Calculated properties

Within r2SCAN+U, Sr2VWO6 (space group Fm-3m) is found to have a calculated band gap of 0.5 eV.

Within DFT-HSE06, GeSb₄Se₇ (space group P3̄m1) is found to have a calculated band gap of 0.4 eV.

Within DFT-HSE06, NaTaTeO₆ (space group P3̄1c) is found to have a calculated band gap of 4.2 eV.

SrAg₂O₂ (space group I4₁/amd) was studied in DFT-HSE06, where its calculated band gap equals 2.7 eV.

RbScIn₂Cl₆ (space group R3̄) was studied in DFT-HSE06, where its calculated band gap equals 4.1 eV.

Within DFT-HSE06, Sr₂AmSbO₆ (space group P2₁/c) is found to have a calculated band gap of 3.0 eV.

Within DFT-r2SCAN, Y₂Ni₂Zn₃ (space group C2/m) is found to have a calculated band gap of 0.0 eV.

Within DFT-HSE06, CaVOSe2 (space group C2/m) is found to have a calculated band gap of 0.0 eV.

YCdInCl6 (space group P-31c) was studied in DFT-HSE06, where its calculated band gap equals 3.8 eV.

Within DFT-r2SCAN, CaTiSb (space group P4/nmm) is found to have a calculated band gap of 0.0 eV.

Na₂SeO₄ (space group Fddd) was studied in GW (G0W0@r2SCAN), where its calculated band gap equals 7.5 eV.

Within DFT-r2SCAN, KTlBa₂F₈ (space group P2/m) is found to have a calculated band gap of 3.4 eV.